a free-standing (-111) film of 5 cation layers cut from monoclinic (P21/c) Hf0.5Zr0.5O2, Hf and Zr in alternate planes, with 1 HF taken up on each face per 44 Å² cell by one-shot HSE06 on r²SCAN+rVV10 orbitals and geometries (remark: this method missed its lab check; sensitive to the arrangement of H; the k-mesh can miss a band edge) → ionization energy (IE) from the bulk VBM to the higher of the two faces' vacuum levels 7.56 eV, bulk-referenced IP of the surface with the lower vacuum energy 7.48 eV
self-supporting (101)-cut sheet of tetragonal anatase (I41/amd) TiO2 made up of 4 layers of cations, clean film held at +2% biaxial lattice strain by r²SCAN+rVV10 (remark: the same calculation in HSE06 missed its lab check; the k-mesh can miss a band edge) → IP (bulk VBM, average of both sides) 7.83 eV
T-phase (P42/nmc) ZrO2 (001) film with 6 layers of metal ions and vacuum on both sides, O exchanged for NH on both surfaces at 1 per 26 Å² each, indexed to lattice parameters 3.6, 3.6 and 5.2 Å by one-shot HSE06 on r²SCAN+rVV10 orbitals and geometries (remark: this method missed its lab check; sensitive to the arrangement of H; the k-mesh can miss a band edge) → IP (bulk VBM, average of both sides) 7.86 eV
a free-standing (110) film of 8 cation layers cut from polar orthorhombic (Pca21) HfO2, polar axis c, with 3 H2O taken up on each face per 36 Å² cell by one-shot HSE06 on r²SCAN+rVV10 orbitals and geometries (remark: not checked against measurements; sensitive to the arrangement of H; the k-mesh can miss a band edge) → VBM depth below the mean vacuum level of the two faces 6.59 eV, electron affinity E_vac − EC (avg. of both sides) 0.70 eV, theoretical VBM–CBM gap (counting any surface states) 5.89 eV
substrate-free HfO2 film with a thickness of 6 cation layers, cut parallel to the (001) plane of the polar Pca21 crystal, bulk P ∥ c, 1×2 cell, 2 × [OH⁻(ads) on the +P face, H⁺(ads) on the −P face] + 2 Lu_Hf + 1 V_O per 52 Å² cell, central layers doped by one-shot HSE06 on r²SCAN+rVV10 orbitals and geometries (remark: not checked against measurements; sensitive to the arrangement of H; the k-mesh can miss a band edge; 4f levels left out) → ionization potential E_vac − E_VBM at the positively polarized surface 7.44 eV, IE of the P⁻ face 7.85 eV, E_vac − E_CBM at the positive polar face 1.98 eV, χ (P⁻ surface) 2.39 eV, theoretical VBM–CBM gap (counting any surface states) 5.45 eV
unsupported w-AlN(0001) film (P6_3mc, 6 cation layers), (2×2) cell, NH2⁻(ads) on the (+) face, H⁺(ads) on the (−) face, 3 of each per 33 Å² by one-shot HSE06 on r²SCAN+rVV10 orbitals and geometries (remark: not checked against measurements; sensitive to the arrangement of H; the k-mesh can miss a band edge) → ionization potential E_vac − E_VBM at the positively polarized surface 5.57 eV, IE of the P⁻ face 4.01 eV, E_vac − E_CBM at the positive polar face 2.37 eV, χ (P⁻ surface) 0.82 eV, theoretical VBM–CBM gap (counting any surface states) 3.20 eV
substrate-free ZrO2 film with a thickness of 6 cation layers, cut parallel to the (001) plane of the polar Pca21 crystal, polar axis c, 1×2 cell, with 2 × (OH⁻ added on the positive face and H⁺ added on the negative face), doped with 1 Al for Zr and 1 interstitial H per 53 Å² cell, dopants in the outermost cation layer at the polarization's positive face by one-shot HSE06 on r²SCAN+rVV10 orbitals and geometries (remark: not checked against measurements; sensitive to the arrangement of H; the k-mesh can miss a band edge) → ionization potential E_vac − E_VBM at the positively polarized surface 7.32 eV, IE of the P⁻ face 6.68 eV, E_vac − E_CBM at the positive polar face 1.94 eV, χ (P⁻ surface) 1.29 eV, theoretical VBM–CBM gap (counting any surface states) 5.38 eV
freestanding corundum-type Al2O3 (α phase, R-3c) nanosheet with (0001) faces and a thickness of 8 cation layers, indexing cell 4.8 Å × 4.8 Å × 13.0 Å, H2O uptake of 3 per 20 Å² per side by r²SCAN+rVV10 (remark: not checked against measurements; sensitive to the arrangement of H; the k-mesh can miss a band edge) → VBM depth below the mean vacuum level of the two faces 5.49 eV
unsupported w-ZnO(0001) film (P6_3mc, 3 cation layers), bare, faces named by its polarization as cut by r²SCAN+rVV10 (remark: not checked against measurements; the film left that phase as it relaxed, and what it became depends on the search; the k-mesh can miss a band edge) → ionization potential E_vac − E_VBM at the positively polarized surface 5.28 eV, IE of the P⁻ face 5.29 eV, E_vac − E_CBM at the positive polar face 3.57 eV, χ (P⁻ surface) 3.58 eV, theoretical VBM–CBM gap (counting any surface states) 1.71 eV